Calculated properties

compound  system  functional  remark  lowest-energy charge state over the entire GaN bandgap [e]
interstitial H near SiO₂-covered polar faces of GaN  z = 3.4 Å into the a-SiO₂ from interface 2, GaN N face (000-1) against amorphous SiO₂, coordination 1 O (q = +1) and 1 Ga (q = -1)  r2SCAN  one site in one model; shallow levels aren't counted  1
N dangling bond (backed by three Ga) with added H near the interface of Al2O3 on GaN(0001)  Al₂O₃/GaN interface 2, nitrogen-polar (000-1) orientation of the GaN, 1.2 Å into the GaN  HSE06  one site in one model; shallow levels aren't counted; a lower structure may be missing  0.00